First-principles data

- monoclinic ZrO2 (P2_1/c, monoclinic), point defect Ti(Zr), Δμ_i = 0 for all elements, relative to the elemental phases: HSE06 (remark: a hybrid suits this metal reservoir poorly; not checked against measurements) formation energy (E_F = E_g/2) 1.76 eV, ground-state defect charge for E_F − E_V = E_g/2 0.00 e, defect formation energy at the valence band maximum (q = 0) 1.76 eV, defect formation energy at the valence band maximum (q = -1) 5.51 eV, defect formation energy at the valence band maximum (q = -2) 10.66 eV